Calculations on Sr2La2NaLiS2Se4 (space group Amm2) with LDA (VWN) (remark: doubtful: it includes the strain energy of another functional's geometry) yield an energy of mixing from SrLaNaSSe2 and SrLaLiSSe2 in the Cmcm structure of 1.357 meV/atom.